First-principles data

With r²SCAN, we obtain for GaCoCu2 [P4/mmm] a n(Ga 4p) per atom summed over filled states of 2.7 and a barycentre of the filled part of the Ga 4p band referenced to the Fermi energy of -4.35 eV.

With r²SCAN, we obtain for Al3Cu7Ca2 [P2/m] a n(Cu 3d) per atom summed over filled states of 9.8, a barycentre of the filled part of the Cu 3d band referenced to the Fermi energy of -3.25 eV, a n(Al 3p) per atom summed over filled states of 2.9 and a barycentre of the filled part of the Al 3p band referenced to the Fermi energy of -3.04 eV.

With r²SCAN, we obtain for Al2Mo3Nb3 [R32] a n(Nb 4d) per atom summed over filled states of 4.2, a barycentre of the filled part of the Nb 4d band referenced to the Fermi energy of -1.99 eV, a n(Mo 4d) per atom summed over filled states of 5.3, a barycentre of the filled part of the Mo 4d band referenced to the Fermi energy of -1.95 eV, a n(Al 3p) per atom summed over filled states of 2.2 and a barycentre of the filled part of the Al 3p band referenced to the Fermi energy of -2.58 eV.

With r²SCAN, we obtain for TiCu4In [F-43m] a n(Ti 3d) per atom summed over filled states of 2.9, a barycentre of the filled part of the Ti 3d band referenced to the Fermi energy of -1.93 eV, a n(Cu 3d) per atom summed over filled states of 9.7, a barycentre of the filled part of the Cu 3d band referenced to the Fermi energy of -3.52 eV, a n(In 5s) per atom summed over filled states of 1.2 and a barycentre of the filled part of the In 5s band referenced to the Fermi energy of -6.82 eV.

With r²SCAN, we obtain for α-RbN3 a n(Rb 4p) per atom summed over filled states of 6.0, a rubidium 4p band centre (filled states only, valence band top at zero) of -9.64 eV, a n(N 2p) per atom summed over filled states of 3.3 and a nitrogen 2p band centre (filled states only, valence band top at zero) of -3.96 eV.

Calculations on Zr5O2N5 [C2/m] with r²SCAN yield a n(Zr 4d) per atom summed over filled states of 2.0, a barycentre of the filled part of the Zr 4d band referenced to the Fermi energy of -4.71 eV, a n(O 2p) per atom summed over filled states of 4.9, a barycentre of the filled part of the O 2p band referenced to the Fermi energy of -5.96 eV, a n(N 2p) per atom summed over filled states of 4.1 and a barycentre of the filled part of the N 2p band referenced to the Fermi energy of -4.03 eV.

Calculations on RhMgBi2O6 [P2_1/c] with r²SCAN yield a n(Bi 6s) per atom summed over filled states of 1.8, a barycentre of the filled part of the Bi 6s band referenced to the Fermi energy of -9.04 eV, a n(Bi 6p) per atom summed over filled states of 1.3, a barycentre of the filled part of the Bi 6p band referenced to the Fermi energy of -4.55 eV, a n(Rh 4d) per atom summed over filled states of 7.1 and a barycentre of the filled part of the Rh 4d band referenced to the Fermi energy of -3.12 eV.

Calculations on AlIr5Sc4 [P4/mmm] with r²SCAN yield a n(Sc 3d) per atom summed over filled states of 1.9, a barycentre of the filled part of the Sc 3d band referenced to the Fermi energy of -3.24 eV, a n(Ir 5d) per atom summed over filled states of 8.1, a barycentre of the filled part of the Ir 5d band referenced to the Fermi energy of -3.37 eV, a n(Al 3p) per atom summed over filled states of 2.2 and a barycentre of the filled part of the Al 3p band referenced to the Fermi energy of -4.83 eV.

Calculations on Pd2HfMgSb2 [I-42d] with r²SCAN yield a n(Hf 5d) per atom summed over filled states of 2.9, a hafnium 5d band centre (filled states only, valence band top at zero) of -3.27 eV, a n(Pd 4d) per atom summed over filled states of 9.3, a palladium 4d band centre (filled states only, valence band top at zero) of -4.53 eV, a n(Sb 5s) per atom summed over filled states of 1.6 and an antimony 5s band centre (filled states only, valence band top at zero) of -10.46 eV.

With r²SCAN+rVV10, we obtain for TaP4S5Cl5 [P-1] a n(Ta 5d) per atom summed over filled states of 3.3, a n(P 3p) per atom summed over filled states of 3.0, a n(S 3p) per atom summed over filled states of 4.3, a sulfur 3p band centre (filled states only, valence band top at zero) of -2.74 eV, a n(Cl 3p) per atom summed over filled states of 5.3 and a chlorine 3p band centre (filled states only, valence band top at zero) of -2.64 eV.

With r²SCAN, we obtain for Pd3Fe [Imm2] a n(Fe 3d) per atom summed over filled states of 6.4, a barycentre of the filled part of the Fe 3d band referenced to the Fermi energy of -3.91 eV, a n(Pd 4d) per atom summed over filled states of 9.3 and a barycentre of the filled part of the Pd 4d band referenced to the Fermi energy of -2.92 eV.

Calculations on CuCaBaGeSi2 [Fmmm] with r²SCAN yield a n(Ba 5p) per atom summed over filled states of 6.0, a barycentre of the filled part of the Ba 5p band referenced to the Fermi energy of -13.53 eV, a n(Cu 3d) per atom summed over filled states of 9.8, a barycentre of the filled part of the Cu 3d band referenced to the Fermi energy of -3.36 eV, a n(Ge 4s) per atom summed over filled states of 1.5 and a barycentre of the filled part of the Ge 4s band referenced to the Fermi energy of -8.69 eV.

Calculations on PuCe2Ca3N6 [C2/m] with r²SCAN yield a n(Pu 5f) per atom summed over filled states of 4.9, a plutonium 5f band centre (filled states only, valence band top at zero) of -1.12 eV, a n(N 2p) per atom summed over filled states of 4.2 and a nitrogen 2p band centre (filled states only, valence band top at zero) of -2.00 eV.

With r²SCAN, we obtain for Sr5P9 [Fdd2] a n(P 3p) per atom summed over filled states of 4.0 and a barycentre of the filled part of the P 3p band referenced to the Fermi energy of -3.38 eV.

Calculations on Be3Mn4Si3O12Te [P-43n] with r²SCAN+U yield a n(Te 5s) per atom summed over filled states of 1.8, a tellurium 5s band centre (filled states only, valence band top at zero) of -9.69 eV, a n(Te 5p) per atom summed over filled states of 5.1 and a tellurium 5p band centre (filled states only, valence band top at zero) of -0.99 eV.

Calculations on Eu4CaF10 [Immm] with r²SCAN yield a n(Eu 5d) per atom summed over filled states of 0.6, a europium 5d band centre (filled states only, valence band top at zero) of -8.38 eV, a n(Eu 4f) per atom summed over filled states of 7.0, a europium 4f band centre (filled states only, valence band top at zero) of -0.16 eV, a n(F 2p) per atom summed over filled states of 5.6 and a fluorine 2p band centre (filled states only, valence band top at zero) of -7.94 eV.